1. BN in F-43m, Fe at an interstitial site (Fe_{i}), charge -1, 1 unpaired electron: PBEsol (remark: from a small supercell, whose images affect the defect strongly; sensitive to a small gap between the defect's levels) radial force constant of the shortest Fe–N pair 32.0 eV/Å², spring constant along the Fe–B axis for each of the 2 nearest B atoms 18.6 eV/Å², k_stretch(Fe–N) for the 2nd–3rd closest N atoms to Fe 18.1 eV/Å², Fe–B stretching force constant for the 3rd nearest B atom 13.8 eV/Å², Fe–N stretching force constant for the 4th nearest N atom 14.9 eV/Å², Fe–B stretching force constant for the 4th nearest B atom 6.9 eV/Å²